First-principles data

SbVSe4 (P-6m2, No. 187), constrained to the SbVS4 lattice by LDA -> theoretical bandgap energy 0.00 eV